Q: What does HISS give for Y2ZnFe3 in #166 (remark: doubtful)?
A: The lowest zone-center optical phonon frequency (negative if imaginary) is -111.7 cm⁻¹.

Q: What does PET-OMat-S (machine-learned potential) give for molybdenum diphosphide in #36 (uniaxial strain ∥ [100]: -0.5%)?
A: The lowest zone-center optical phonon frequency (negative if imaginary) is 180.9 cm⁻¹.

Task: estimate the vdW-DF result for L12 CoPt3.
Answer: lowest zone-center optical phonon frequency (negative if imaginary) 88.79 cm⁻¹

Q: What does AM05 give for α-germanium monotelluride (under +0.75% shear between [0001] and [1-100])?
A: The lowest zone-center optical phonon frequency (negative if imaginary) is 76.02 cm⁻¹.